DFT results

DFT-HSE06 gives MnGaB(110) (Cmmm) (5.5 Å thick) (remark: doubtful: the cells may be in different spin or electronic states, so their differences needn't come from the stated change) a work function of 4.54 eV.
TASK predicts that a (10-11) film of PtAg2 (approx. thickness: 11 Å, orientation: {511} (parent cubic basis), substitution: Au for outermost Ag) has a work function of 4.82 eV.
r²SCAN+SOC predicts that the (110) surface of VW2GeSi5 (I4mm) (6.8 Å film) has a work function of 4.27 eV.
r²SCAN+SOC gives V3Mo(110) (Fm-3m) (4.2 Å thick) a work function of 4.66 eV.
vdW-DF-cx predicts that Sc3RuAl3Sn2(10-10) (P-62m) (6.0 Å thick) has a work function of 3.59 eV.
DFT-PBEsol predicts that the (110) surface of Sc2PtPd (Fm-3m) (13.8 Å film) has a work function of 3.66 eV.
DFT-HSE06 predicts that Co4Ga3Ge(110) (P4/mmm) (8.0 Å thick) (remark: doubtful) has a work function of 4.28 eV.
rMS-RPBEl predicts that Ca3IrAl3Si2(10-10) (P-62m) (11.8 Å thick) has a work function of 2.69 eV.
DFT-r2SCAN gives the (100) surface of Ag8In2Sn (C2/m) (14.3 Å film) a work function of 4.23 eV.
DFT-r2SCAN gives HfRh3Ge2(10-10) (P63/mmc) (11.0 Å thick) a work function of 4.64 eV.
DFT-PBEsol gives the (11-20) surface of AuSn2Sb (R3m) (6.2 Å film) a work function of 4.27 eV.
DFT-HSE06 gives PdNi2B(001) (Cmcm) (13.3 Å thick) a work function of 4.11 eV.